| crystal | symmetry | method | result |
|---|---|---|---|
| BaNp₄O₁₂ | C2/m | r²SCAN+U | nearest-neighbour bond length d(Np–O) 1.90 Å; nearest-neighbour bond length d(Ba–O) 2.81 Å |
| VPt₂Au | P4/mmm | r2SCAN | nearest-neighbour bond length d(V–Pt) 2.65 Å; NN Au–Au separation 2.78 Å |
| YMoN₃ | P2₁/m | r2SCAN | nearest-neighbour bond length d(Mo–N) 1.82 Å; nearest-neighbour bond length d(Y–N) 2.35 Å |
| TlCd2PaO6 | R3 | r2SCAN | nearest-neighbour bond length d(Pa–O) 2.17 Å; nearest-neighbour bond length d(Cd–O) 2.23 Å; nearest-neighbour bond length d(Tl–O) 2.23 Å |
| Ca₃Pt₂As₃ | Cmcm | r2SCAN | nearest-neighbour bond length d(Pt–As) 2.46 Å; nearest-neighbour bond length d(Ca–Pt) 3.02 Å; nearest-neighbour bond length d(Ca–As) 3.04 Å |
| NdPdScSe₃ | P2₁/m | r2SCAN | nearest-neighbour bond length d(Pd–Se) 2.54 Å; nearest-neighbour bond length d(Sc–Se) 2.68 Å; nearest-neighbour bond length d(Nd–Se) 2.98 Å |
| PdSn₃ | Cmcm | r2SCAN | nearest-neighbour bond length d(Pd–Sn) 2.85 Å |
| K2MgPd3F12 | C2/m | r2SCAN | nearest-neighbour bond length d(Pd–F) 1.93 Å; nearest-neighbour bond length d(Mg–F) 1.96 Å; nearest-neighbour bond length d(K–F) 2.81 Å |
| MgGaF₆ | Fm-3m | r2SCAN | nearest-neighbour bond length d(Ga–F) 1.88 Å; nearest-neighbour bond length d(Mg–F) 1.96 Å |
| LiZn₂GaSe₄ | I-42m | r2SCAN | nearest-neighbour bond length d(Ga–Se) 2.41 Å; nearest-neighbour bond length d(Zn–Se) 2.46 Å; nearest-neighbour bond length d(Li–Se) 2.51 Å |
| TiTa3Ga2C2 | P3m1 | r2SCAN | nearest-neighbour bond length d(Ti–C) 2.11 Å; nearest-neighbour bond length d(Ta–C) 2.17 Å; nearest-neighbour bond length d(Ti–Ga) 2.79 Å; nearest-neighbour bond length d(Ta–Ga) 2.81 Å |
| Hf₃Rh₄Zn | R-3m | r2SCAN | nearest-neighbour bond length d(Hf–Rh) 2.70 Å; nearest-neighbour bond length d(Rh–Zn) 2.79 Å |
| Ba₂IrAgC | P4/mmm | r2SCAN | nearest-neighbour bond length d(Ir–C) 1.93 Å; nearest-neighbour bond length d(Ba–C) 2.94 Å; nearest-neighbour bond length d(Ba–Ag) 3.52 Å |
| La₄Ni₃Ag | Pmm2 | r2SCAN | nearest-neighbour bond length d(La–Ni) 2.72 Å; NN Ni–Ni separation 2.73 Å; nearest-neighbour bond length d(Ni–Ag) 2.81 Å |
| Tl₂Cu₂UTe₄ | C2/m | r²SCAN+rVV10 | nearest-neighbour bond length d(Cu–Te) 2.63 Å; nearest-neighbour bond length d(U–Te) 3.05 Å; nearest-neighbour bond length d(Tl–Te) 3.40 Å |
| Sr₄NTe₂ | I4/mmm | r²SCAN+rVV10 | nearest-neighbour bond length d(Sr–N) 2.56 Å; nearest-neighbour bond length d(Sr–Te) 3.33 Å |
| Hf₆RhAl₂ | P-62m | r2SCAN | nearest-neighbour bond length d(Hf–Rh) 2.65 Å; nearest-neighbour bond length d(Hf–Al) 2.93 Å |
| RaSc₂Si₃O₁₀ | P2₁/m | r2SCAN | nearest-neighbour bond length d(Si–O) 1.60 Å; nearest-neighbour bond length d(Sc–O) 2.04 Å; nearest-neighbour bond length d(Ra–O) 2.77 Å |
| MgH₄C₄O₆ | C2/c | r2SCAN | nearest-neighbour bond length d(H–O) 0.99 Å; nearest-neighbour bond length d(H–C) 1.09 Å; nearest-neighbour bond length d(C–O) 1.24 Å; nearest-neighbour bond length d(Mg–O) 2.01 Å |
| PdTeO₃ | C2/m | r²SCAN+rVV10 | nearest-neighbour bond length d(Te–O) 1.91 Å; nearest-neighbour bond length d(Pd–O) 1.99 Å |
| CH₂N₄O | P4₁2₁2 | r²SCAN+rVV10 | nearest-neighbour bond length d(H–N) 1.04 Å; nearest-neighbour bond length d(C–O) 1.25 Å; NN N–N separation 1.27 Å |
| SrCuAs₂ | P4/nmm | r2SCAN | nearest-neighbour bond length d(Cu–As) 2.45 Å; NN As–As separation 2.78 Å; nearest-neighbour bond length d(Sr–As) 3.16 Å |
| ScPdZn₄ | F-43m | r2SCAN | NN Zn–Zn separation 2.51 Å; nearest-neighbour bond length d(Pd–Zn) 2.95 Å; nearest-neighbour bond length d(Sc–Zn) 2.95 Å |
| RaTe3 | P-421m | r²SCAN+rVV10 | NN Te–Te separation 2.80 Å; nearest-neighbour bond length d(Ra–Te) 3.68 Å |